Calculated properties

With PET-OMat-S (machine-learned potential), we obtain for La2PtAl6Si4 [R-3m] a bulk modulus B0 of 82 GPa.
Calculations on the (110) surface of Ni5Cu [P4/mmm] (3.5 Å film) with PBEsol+DMFT yield a largest long-lived d-shell local moment in the paramagnetic state of 0.607 Bohr magnetons, a largest instantaneous d-shell moment m_inst of 1.035 Bohr magnetons and an effective mass enhancement of 4.367.
Calculations on Na10Pd5S9O [P1] (far pair) with vdW-DF-cx (remark: doubtful: it includes the strain energy of another functional's geometry) yield an energy of the pair relative to the two isolated defects of -0.130 eV.
Calculations on the point defect Pt_Ni in Ru3IrNiAl5 [P4mm] (1 in 4) with HSE06 yield an energy of substitution of -1.1 eV.
Calculations on the (110) surface of Y3CuZn2 [P4/mmm] (9.8 Å film) with BEEF-vdW yield a workfunction of 3.5 eV.
With PBEsol, we obtain for the (010) surface of V2Se3 [P21/m] (6.5 Å film) a ⟨dNN⟩ of 2.341 angstrom, a vertical distance between the film's topmost and bottommost nuclei of 5.599 angstrom and a shortest interatomic contact of 2.266 angstrom.
Calculations on ordered Zn0.5Cd0.5S [Pm] with PBEsol yield a harmonic mean of the directional hole effective masses of 0.361 m0 and a formation energy referenced to the R3m phases of CdS and ZnS of 12.32 meV atom⁻¹.
With HSE06, we obtain for silver aluminum ditelluride [I-42d] a ΔEf of -0.5 eV per atom.